DFT results

Formula & Space group & Method & Result \\
\hline
inverse spinel Mg2SnO4 & Imma & r2SCAN & elastic constant C44 104 GPa; elastic constant C55 89.0 GPa; elastic constant C66 51.9 GPa \\
ScCu4Sn & F-43m, cubic & r2SCAN & average volume of scandium atoms by Bader partitioning 11.0 Å³; average volume of copper atoms by Bader partitioning 13.7 Å³; average volume of tin atoms by Bader partitioning 21.4 Å³ \\
PrGdOs2P2O2 & P4mm, tetragonal & r2SCAN & distance between the nearest gadolinium and oxygen atoms 2.28 Å; distance between the nearest osmium and phosphorus atoms 2.33 Å; distance between the nearest praseodymium and oxygen atoms 2.36 Å \\
NbCoRu2 & P4/mmm, tetragonal & r2SCAN & plasma frequency 5.41 eV; square root of the mean-square Fermi velocity 4.15 ×10⁵ m/s; λ × ρ0 7.66 ×10⁻¹⁶ Ω m²; minimum unscreened plasma frequency 5.15 eV; ħω_p (max) 5.89 eV; resistivity–mean free path product along the best axis 6.24 ×10⁻¹⁶ Ω m² \\